DFT results

Task: estimate the PET-OMAD-S+D3(BJ) (machine-learned potential) result for MgZnGaPN4 (Pc).
Answer: bulk elastic modulus 181 GPa

Q: What does DFT-PBEsol give for the (010) surface of VCr2 (Cmcm) (12.2 Å film)?
A: The surface energy σ is 3.33 J/m^2.

Q: What does DD-RSH-CAM give for a neutral P vacancy (site 1 of 5) in Ga4BP5 (R3m) (40-atom cell)?
A: The computed largest energy gap near the Fermi level is 0.591 eV, the computed HOMO-LUMO energy gap ΔE_HL is 0.591 eV, the net magnetic moment of the simulation cell (spin only) is 1 Bohr magnetons and the maximum site-projected spin moment is 0.271 Bohr magnetons.

Q: What does r2SCAN+SOC give for the (101) surface of Mg2Pd (I4/mcm) (8.4 Å film) (remark: doubtful: it includes the strain energy of another functional's geometry)?
A: The surface energy σ is 1.09 J/m^2.

Task: estimate the revM06 result for Ba2Mg2SiGe (Pmc21).
Answer: volume 28.0 Å^3/atom

Task: estimate the r2SCAN+D3(BJ)-ATM result for the (110) surface plane of cubic KSrRhH6 (F-43m) (5.4 Å thin film).
Answer: ionisation energy 5.03 eV

Q: What does DFT-r2SCAN give for trigonal Hf3ZrC2S2 (P3m1)?
A: The unit-cell parameter a is 3.386 Å and the cell length c is 12.05 Å.

Q: What does mBEEF give for the (110) surface plane of cubic Cr2FeAl (F-43m) (6.0 Å thin film) (remark: doubtful)?
A: The density of states N(E) averaged over approximately E_F ± 0.2 eV is 0.584 states/eV per atom, the spin polarisation near the Fermi level is -22.77 % and the maximum site-projected spin moment is 3.335 Bohr magnetons.